First-principles data

Q: What does DFT-HSE06 give for BaCaCdSb$_2$ (Cmc2$_1$)?
A: The calculated minimum direct energy gap is 1.04 eV.

Q: What does DFT-r2SCAN give for PbZr(AsO$_4$)$_2$ (C2/m)?
A: The m$_h$* along the heaviest direction is 4.17 mₑ, the vertical energy spacing from the valence band edge to the next band below is 0.53 eV, the minimum interband spacing to the next-higher band over near-edge electron states is 0.63 eV and the smallest separation ΔE$_{min}$ to the next band for near-edge hole states is 0.22 eV.

Task: estimate the r2SCAN+rVV10 result for KLaTe2 (R-3m).
Answer: E$_f$ -1.75 eV/atom

Q: What does r2SCAN+rVV10 give for BaTi$_2$SnO$_6$ (R3m)?
A: The magnetic moment per atom is 0.00 μB per atom.

Q: What does r2SCAN+rVV10 give for BaTe3 (Cmcm)?
A: The E$_f$ is -0.88 eV/atom.

Q: What does DFT-HSE06 give for RbBiOSe (P4/nmm)?
A: The calculated minimum direct energy gap is 1.38 eV, the mass density is 5.38 g cm⁻³ and the energy relative to competing phases is 82 meV per atom.

Task: estimate the r2SCAN+rVV10, for the best-conducting or the mean polarisation result for Zn$_3$Te (Pm-3m).
Answer: ħω_p of the lowest plasmon (most conductive polarisation or polarisation average) 15.06 eV

Q: What does DFT-r2SCAN give for Ta$_3$Ru$_4$Rh$_2$B$_6$ (P1)?
A: The ħω_p (minimum over directions) is 1.38 eV, the ħω_p (largest principal component) is 1.72 eV, the resistivity × mean free path (ρλ) is 32.3 10⁻¹⁶ Ω m², the ρλ along the best axis is 26.1 10⁻¹⁶ Ω m², the ρ$_{0λ}$ along the worst transport axis is 40.9 10⁻¹⁶ Ω m² and the √⟨v_F²⟩ is 1.56 10⁵ m/s.